compound  symmetry  case  theory  remark  substitution energy [eV]
Pb3SSe2  P-1  substitutional P on the Se site (site 1 of 2), substituted fraction x = 1/8  SG4  doubtful  1.53
cubic Laves phase YbPt2  -  substitutional Cu on the Pt site, substituted fraction x = 1/16  MACE-MPA-0 (machine-learned potential)  -  0.48
intermetallic Sr2PdZnAl6  R-3  substitutional In on the Al site, substituted fraction x = 1/24  r2SCAN+SOC  doubtful: it includes the strain energy of another functional's geometry  0.22
barium platinum phosphide (BaPt2P)  I4_1/amd  substitutional C on the P site, substituted fraction x = 1/8  PET-OMAD-S (machine-learned potential)  -  2.83